First-principles data

Cs<sub>3</sub>I<sub>2</sub>Cl (#164) by r2SCAN+rVV10 -> net spin moment 0.00 μB per atom
LaRh2B2C (I4/mmm) by r²SCAN -> net spin moment 0.00 μB per atom
ZnS2 (P-421m) by r²SCAN -> net spin moment 0.00 μB per atom
LaAlF<sub>6</sub> (#12) by r2SCAN+rVV10 -> net spin moment 0.00 μB per atom